[DFT-PBEsol] ScIrZn2 in I4/mmm: intrinsic resistivity at 300 K = 18.0 micro-ohm cm